Computed values

PBEsol gives monoclinic Mn-Fe-Ni compound MnFe2Ni3 in #12 ([100] axis strained uniaxially by -3%) a density of states within about 0.2 eV of the Fermi level of 1.395 states/eV per atom, a spin polarisation near the Fermi level of 3.61 %, a largest spin moment on one atom of 2.065 μB, an energy relative to the unstrained cell of 5.821 meV/atom and a uniaxial stress, positive in tension of -5.705 GPa. LDA predicts that a 2D form of magnesium alanate has a calculated smallest direct gap of 4.605 eV. PET-OMat-S (machine-learned potential) predicts that monoclinic scandium aluminum nitride (ScAl3N4) in #8 ((100) in-plane biaxial strain of +2%) has an energy relative to the unstrained cell of 8.762 meV/atom and a mean in-plane stress, positive in tension of 5.783 GPa. PBEsol gives rhombohedral tin silicide (SnSi7) in #146 ((11-20) in-plane biaxial strain of -3%) a calculated band gap of 0.00 eV. PBEsol gives orthorhombic calcium cadmium fluoride (CaCdF4) in #65 (remark: without LO-TO splitting) a top optical phonon of 444 cm-1. PBEsol predicts that monoclinic bismuth antimonate in #14 ((001) biaxial strain, ε_∥ = -4.5%, ε_⊥ = 0) has a calculated smallest direct gap of 1.591 eV. PBE gives A7 antimony ((0001) in-plane biaxial strain of -1%) a lowest optical phonon at the zone centre (negative if imaginary) of 108.1 cm⁻¹. PBEsol gives rhombohedral cadmium tin phosphide in #160 ([0001] axis strained uniaxially by -1.5%) a lattice constant a of 4.182 Å, a lattice constant c of 19.90 Å, a density of 4.843 g/cm³, a mean distance to the nearest neighbour of 2.492 Å, a shortest distance from Cd to its first shell of neighbours of 2.482 Å and a longest distance from Cd to its first shell of neighbours of 2.604 Å. Experiment gives unstrained CdSnP2 (chalcopyrite, I-42d) a density of 4.86 g/cm³ (from lattice constants). PBEsol predicts that tetragonal Ir-Ni-Cu compound IrNi2Cu2 in #139 has an energy of formation of 0.15 eV/atom. PBE+U predicts that Na2ScFeF7 in Imma has a lattice constant a of 7.467 Å, a lattice constant b of 10.82 Å and a lattice constant c of 7.757 Å. HSE06@PBE gives triclinic Li4H4SeSO10 in #1 ([100] axis strained uniaxially by +1%) a calculated band gap of 6.40 eV. PBE gives trigonal Sn2CdSeTe2 in #156 a density of 6.363 g/cm³, a mean distance to the nearest neighbour of 3.053 Å, a lattice constant a of 4.397 Å, a lattice constant c of 10.66 Å and a mean distance from the Cd site to its 6 nearest neighbours of 3.011 Å.